DFT results

## gaseous GeH3(iBu), name: isobutylgermane
ωB97M-V without VV10//ωB97X-D3(BJ) results
remark: not checked against measurements
α_iso (static, electronic): 12.6 Å^3